Simulation summary

Cs₃AcF₆ in R3̄ was studied in r²SCAN, where its magnetic moment equals 0.0 μB per atom.
perovskite-type EuRh₃B was studied in GGA-PBE, where its magnetic moment equals 1.2 μB per atom.
Cs₂TeAt₆ in Fm3̄m was studied in r²SCAN, where its magnetic moment equals 0.0 μB per atom.
silver phosphate (Ag₃PO₄) in Ccc2 was studied in r²SCAN, where its magnetic moment equals 0.0 μB per atom.
Within r²SCAN, LaIrGe₂Si in Imm2 is found to have a magnetic moment of 0.0 μB per atom.
Within r²SCAN, Th₂Ru₃Ga in R3̄m is found to have a magnetic moment of 0.0 μB per atom.
Within HSE, Lu3AlO6 in Cmc21 is found to have a magnetic moment of 0.0 μB per atom.
Within GGA-PBE, LaNb₆Se₈ in R3̄ is found to have a magnetic moment of 0.0 μB per atom.
LaMn2BiO in Cmcm was studied in r2SCAN+rVV10, where its magnetic moment equals 0.0 μB per atom.
Within r²SCAN, Li₂BaSrI₆ in Amm2 is found to have a magnetic moment of 0.0 μB per atom.
Ca₂BC₂ in I4/mmm was studied in r²SCAN, where its magnetic moment equals 0.0 μB per atom.
Within r²SCAN, Mo₆Ni₆C in Fd3̄m is found to have a magnetic moment of 0.0 μB per atom.
Within r2SCAN+rVV10, HgPtCl₆ in R3̄ is found to have a magnetic moment of 0.0 μB per atom.
Y(OH)2F in Pmmn was studied in r2SCAN+rVV10, where its magnetic moment equals 0.0 μB per atom.
BaSn₂Br₆ in P3̄1m was studied in HSEsol, where its magnetic moment equals 0.0 μB per atom.
Within GGA-PBE, Na₂Ca₃Ta₂O₉ in R32 is found to have a magnetic moment of 0.0 μB per atom.
Within r2SCAN+rVV10, Na₃LaSb₂ in P2₁/m is found to have a magnetic moment of 0.0 μB per atom.
ZrCrP in P6̄2m was studied in r²SCAN, where its magnetic moment equals 0.7 μB per atom.
Within r²SCAN, IrIn₃ in I4/mmm is found to have a magnetic moment of 0.0 μB per atom.
Within r²SCAN, rhombohedral alite (tricalcium silicate) is found to have a magnetic moment of 0.0 μB per atom.
Fe₂ScVO₆ in R3 was studied in r2SCAN+U, where its magnetic moment equals 1.2 μB per atom.
La₃Mn₂N₅ in Immm was studied in r²SCAN, where its magnetic moment equals 0.0 μB per atom.
NaPO3 in P31 was studied in HSE, where its magnetic moment equals 0.0 μB per atom.
Within r²SCAN, Cs4AgH3 in Pm-3m is found to have a magnetic moment of 0.0 μB per atom.